Computed values

formula & symmetry & method & remark & CBM effective mass [m_0] \\
\hline
Mg₄PbSiO₈ & P3m1, #156 & PBEsol & - & 0.43 \\
Ga₄Al₂AsP₅ & Cm, #8 & optPBE-vdW & - & 0.21 \\
Cs₂SrI₃Cl & Immm, #71 & r2SCAN & - & 0.36 \\
BaLuCuSe3 & Cmcm & r2SCAN+D3(BJ) & - & 0.53 \\
Tl₂SnMg₂Te₄ & C2/m, #12 & r2SCAN & - & 0.21 \\
InAlTe3 & P21/m & HSE06 & - & 0.55 \\
MgWO₄ & I4₁/a, #88 & r2SCAN & - & 1.40 \\
SrLaBiS & R3m, #160 & r2SCAN & - & 0.30 \\
BaW₂Se₆ & C2/m, #12 & HISS+SOC & doubtful & 0.56 \\
AlBPSb & P3m1, #156 & r2SCAN & - & 0.26 \\
Cs3KAg4O4 & P1 & r2SCAN & - & 1.32 \\
Be₂Si₂PAs₃ & C2, #5 & PBEsol & - & 0.35 \\
B5N3PAs & Imm2 & PBEsol & doubtful: the gap is so narrow that the bands may be inverted & 0.25 \\
Cd₄SSeTe₂ & P4̄2m, #111 & r2SCAN & - & 0.10 \\
CdZn4Te5 & R3m & r2SCAN & - & 0.11 \\
ScZnAlO₄ & R3m, #160 & mBJ & doubtful & 2.55 \\